Calculated properties

formula; symmetry; case; method; remark; result
NaO₄Pd₃; Pm-3n; DFT-r2SCAN optimised crystal structure; r²SCAN; -; ⟨vF⟩ 3.64 ×10⁵ m/s
a regular Si-Si bond with added H near the interface of SiO2 on Si(001) (model 3); -; 1.6 Å into the Si from interface 1; TASK; "one site in one model; one charge is only metastable; the passivant doesn't stay bonded at the defect; the defect moves or rebonds away from this site; the same calculation in HSE06 missed its lab check"; Fermi energy relative to the Si VBM at which charge states +1 and 0 are equally stable -0.06 eV